According to transition-state theory on HSE06-D3(BJ)//r2SCAN+rVV10, the reaction HfCl4 → HfCl3* + Cl* at a full inhibitor layer of dichlorodimethylsilane (bound by SiMe2Cl2 + H* → SiC2H6Cl* + HCl; 3.3 per nm²) on amorphous HfO$_2$ surface with an OH density of 6.7 nm⁻² (1.19 nm² cell, gas at 10 Pa) (remark: not checked against measurements; an unconfirmed saddle; one patch of a glass that a learned potential made; with estimated vibrations) has a base-10 logarithm of the unimolecular rate constant from the adsorbed state in s⁻¹ at 250 °C of -5.1. According to transition-state theory on rev-vdW-DF2//r2SCAN+rVV10, the reaction O-[C5H10F3Si]* + HfCl4 → O-HfCl3* + [C5H10F3Si]Cl at a full inhibitor layer of (dimethylamino)dimethyl(3,3,3-trifluoropropyl)silane (bound by SiMe2(C2H4CF3)(NMe2) + H* → SiC5H10F3* + C2H7N; 2.1 per nm²) on amorphous SiO2 with 4.1 OH per nm² (1.45 nm² cell, gas at 10 Pa) (remark: not checked against measurements; one patch of a glass that a learned potential made; the slab has a lower form; with estimated vibrations) has a base-10 logarithm of the unimolecular rate constant from the adsorbed state in s⁻¹ at 250 °C of -6.5. At the transition-state theory on rev-vdW-DF2//r2SCAN+rVV10 level, the reaction HfCp2Me2 → HfC11H13* + CH3* (HfCp2Me2 = bis(cyclopentadienyl)dimethylhafnium) at a full inhibitor layer of pyridine (bound by pyridine → C5H4N* + ½ H2; 4.7 per nm²), less one molecule per cell, on bare Cu(111) (1.48 nm² cell, gas at 10 Pa) (remark: not checked against measurements; a surface atom is drawn up, over an unknown barrier; from a constrained structure, not a true saddle; with estimated vibrations) shows a base-10 logarithm of the unimolecular rate constant from the adsorbed state in s⁻¹ at 250 °C of -24.5. At the transition-state theory on optB88-vdW//r2SCAN+rVV10 level, the reaction MoO2Cl2 → MoOCl2* + O* on (2×1)-O/W(110) with 1/2 ML of O at 3-fold sites (1.13 nm² cell, gas at 10 Pa) (remark: r2SCAN+rVV10 missed its lab check on sticking probabilities; a bond of the adsorbed molecule is much longer than in the gas; a higher saddle may lie on the way; a structure isn't fully relaxed; the path was followed in a higher electronic state; with estimated vibrations) shows a base-10 logarithm of the unimolecular rate constant from the adsorbed state in s⁻¹ at 250 °C of 11.5. According to transition-state theory on rev-vdW-DF2//r2SCAN+rVV10, the reaction [C2H6N]* + Ru(cymene)(chd) → [C2H6N]Ru(cymene)* + chd (Ru(cymene)(chd) = (1,3-cyclohexadiene)(p-cymene)ruthenium) at a full inhibitor layer of bis(dimethylamino)dimethylsilane (bound by SiMe2(NMe2)2 → SiC4H12N* + C2H6N*; 1.1 per nm²) on bare TiN(100) surface (1.78 nm² cell, gas at 10 Pa) (remark: not checked against measurements; from a constrained structure, not a true saddle; with estimated vibrations) has a base-10 logarithm of the unimolecular rate constant from the adsorbed state in s⁻¹ at 250 °C of -14.8.